DFT results

crystal  case  theory  remark  segregation energy from the same defect in bulk CoSi2 (negative if bound) [eV]
diffusion of the Si vacancy along the coincidence interface of Si-terminated CoSi2(111) with N-terminated wurtzite AlN(000-1)  matched at 9:13 surface cells, rotated by 13.9°, AlN strained by 0.7% and 0.7%  DFT (r2SCAN)  this method missed its lab check; an idealized interface  -1.97